First-principles data

Calculations on the V(W)-O(Se) associate in 2H-WSe2 (2H polytype, experimental lattice constants, charge state -2) with r²SCAN (remark: the ground state's spin is unsure) yield a W Bader charge averaged over 2 atoms located 3.5 Å from the center of the defect of 1.15 e, a Bader partial charge q on one selenium atom lying 4.1 Å from the defect center of -0.56 e, a Bader partial charge q on one selenium atom lying 4.2 Å from the defect center of -0.56 e and a W Bader charge averaged over 2 atoms located 4.3 Å from the center of the defect of 1.12 e.
Calculations on a surface W atom (bonded to 10 W, and to 2 C and Ru of the adsorbate; 0.1 Å above the adsorbate-free surface's top heavy atom) beside intact adsorbed RuCp2 on pristine W(110) (at a coverage of 0.88/nm²) with r2SCAN on r2SCAN+rVV10 geometries (remark: partly dissociated, with a bond stretched by over 18%) yield a W Bader charge (ground state) of 0.43 e and a final-state partial charge on W from Bader analysis, including the charge of the core hole of -0.17 e.
With r²SCAN, we obtain for a W atom (bonded to 1 O at 2.17 Å and 10 W at 2.68 to 3.21 Å; bonded to the added O; 4.4 Å into the electrode from the electrode's outer plane) at interstitial O (3.5 Å into the electrode from the electrode's outer plane) in a stack of monoclinic HfO2(010) between W(110) electrodes with 5.6 more O per nm² (remark: one small model of the interface) a W Bader charge (ground state) of 0.19 e.
With r²SCAN, we obtain for diffusion of interstitial W in orthorhombic NiSi in Pnma, no. 62 (cell setting with b < a < c) a net Bader charge of the W atom in the transition state of 0.47 e, a μ(W) at the transition state of 0.0 μ_B, a relaxation volume at the saddle point of 23.9 Å³, a minimum W-Ni distance at the transition state of 2.38 Å and a minimum W-Si distance at the transition state of 2.41 Å.
With r²SCAN, we obtain for the V(W)-C(S) associate in 2H-WS2 (2H polytype, experimental lattice constants, charge state -2) a Bader partial charge q on one tungsten atom lying 3.1 Å from the defect center of 1.38 e, a Bader partial charge q on one sulfur atom lying 3.1 Å from the defect center of -0.73 e, a Bader partial charge q on one sulfur atom lying 3.4 Å from the defect center of -0.68 e, a S Bader charge averaged over 2 atoms located 3.6 Å from the center of the defect of -0.73 e, a partial charge q from Bader analysis of one W atom 3.7 Å away from the defect center, the lower in signed value of 2 types there of 1.37 e and a Bader charge of one W atom 3.7 Å from the defect center (higher value of the 2 types at that distance) of 1.47 e.
Calculations on one W adatom on free-standing monolayer 1H-MoS2 with a 21.8° pentagon/heptagon tilt grain boundary (Mo-Mo bonded) (where the adatom comes to rest) with r2SCAN+rVV10 yield a net atomic charge of W from Bader analysis of 0.72 e, a local magnetic moment on the W atom from Hirshfeld partitioning of 0.69 μ_B, a total magnetization of 2 μ_B, a minimum W–S separation of 2.34 Å and a minimum W–Mo separation of 2.46 Å.
Calculations on a W atom (in F5W; bonded to 5 F, and to O of the surface) of reacted WF6 (split into F5W (on O) and F (on Si)) on dehydrated amorphous SiO2 with strained, exposed Si sites and 1.4 free OH/nm² (at a coverage of 0.69/nm²) with r2SCAN on r2SCAN+rVV10 geometries (remark: one small patch, and a learned potential made the glass; the surface is metastable, as it has a lower form; other products may be lower) yield a W Bader charge (ground state) of 3.37 e.
Calculations on a W atom (bonded to 6 F, and to O of the surface) of intact adsorbed WF6 on amorphous HfO2 with 6.7 OH groups/nm² (at a coverage of 0.84/nm²) with r2SCAN on r2SCAN+rVV10 geometries (remark: one small patch, and a learned potential made the glass; partly dissociated, with a bond stretched by over 18%; a bond of the surface opens) yield a W Bader charge (ground state) of 3.27 e.
With r2SCAN+rVV10, we obtain for one W atom on free-standing pristine monolayer h-BN, at 6% biaxial tension (where it lands) a net atomic charge of W from Bader analysis of 0.16 e, a local magnetic moment on the W atom from Hirshfeld partitioning of 5.37 μ_B, a total magnetization of 6 μ_B, a minimum W–N separation of 2.56 Å and a minimum W–B separation of 2.61 Å.
Calculations on W on Ta's site in TaN in P-6m2 with r²SCAN yield a q_Bader(W) of 1.29 e, an atomic magnetic moment of tungsten of 0.0 μ_B, a trace of the relaxation volume tensor of -1.6 Å³ and a nearest W–N separation of 2.21 Å.
With r²SCAN, we obtain for W on Ru's site at the antiphase boundary on (112) in RuAl in Pm-3m (with a shift of 1/2[11-1], after sliding sideways from the ideal structure) a Q_Bader(W), site nearest the fault plane of -0.27 e, a shortest interatomic distance from W at the site adjacent to the fault plane (closest site) of 2.459 Å, a Bader charge on W in the bulk-like region far from the fault of -0.32 e, a shortest bond length of W in the bulk-like region away from the fault of 2.647 Å and a defect relaxation volume away from the fault, in the bulk-like region of 5.1 Å³.
With r2SCAN on r2SCAN+rVV10 geometries, we obtain for a W atom (in C5O5W; bonded to 5 C, and to 3 Cu of the surface) of reacted W(CO)6 (split into C5O5W (on Cu) and CO (on Cu)) on pristine Cu(111) (at a coverage of 1.14/nm²) (remark: other products may be lower) a W Bader charge (ground state) of 1.40 e, a final-state partial charge on W from Bader analysis, including the charge of the core hole of 1.06 e and an extra electrons in the adsorbate's Bader volumes with the core hole relative to the ground state (overestimate of charge transfer) of 0.88.